Simulation summary

* hexagonal CoCuSn (P6$_{3}$/mmc): PBEsol density of states within about 0.2 eV of the Fermi level 0.691 states/eV per atom